Simulation summary

crystal & symmetry & system & theory & remark & γ$_{surf}$ [J/m^2] \\
\hline
tetragonal CuPd$_{6}$Mn$_{2}$(110) surface & P4$_{2}$/mnm & - & r2SCAN+rVV10 & - & 2.0 \\
hexagonal IrB$_{3}$(10-11) surface & P6$_{3}$/mmc & - & DFT-r2SCAN & - & 1.9 \\
orthorhombic Au$_{4}$Ag$_{4}$Ba$_{3}$(110) surface & Immm & - & DFT-r2SCAN & - & 0.6 \\
orthorhombic CuZr$_{2}$Si$_{4}$(111) surface & Cmcm & - & DFT-r2SCAN & - & 1.8 \\
orthorhombic CuLaBaTe$_{3}$(001) surface & Pnma & - & r2SCAN+rVV10 & - & 0.6 \\
orthorhombic CoMn$_{5}$(100) surface & Cmmm & - & DFT-r2SCAN & - & 1.7 \\
V2AlC MAX phase & P63/mmc & (10-10) surface & DFT-r2SCAN & - & 2.3 \\
filled beta-Mn-type Re$_{2}$Mo$_{3}$C(110) surface & - & - & DFT-r2SCAN & - & 2.9 \\
tetragonal Sn$_{2}$Te$_{3}$(110) surface & P4/nmm & - & r2SCAN+rVV10 & - & 0.3 \\
monoclinic pentavanadium octasulfide (V$_{5}$S$_{8}$) & C2/m & (010) facet & r2SCAN+rVV10 & - & 0.9 \\
trigonal Al$_{2}$Fe$_{3}$V(01-12) surface & P-3m1 & - & DFT-r2SCAN & - & 2.1 \\
triclinic WYN$_{2}$(01-1) surface & P-1 & - & DFT-r2SCAN & - & 1.1 \\
monoclinic Sc$_{2}$CaTe$_{4}$(001) surface & C2/m & - & r2SCAN+rVV10 & - & 0.5 \\
orthorhombic Ir$_{2}$Sc$_{7}$Te$_{2}$(010) surface & Imm2 & - & DFT-r2SCAN & - & 0.8 \\
hexagonal Ba$_{2}$Ge$_{5}$Si$_{3}$O$_{18}$(10-11) surface & P-6 & - & DFT-r2SCAN & perhaps lowered by a distortion & 1.3 \\
Cr2F5 & C2/c & (201) surface & r2SCAN+rVV10 & - & 0.8 \\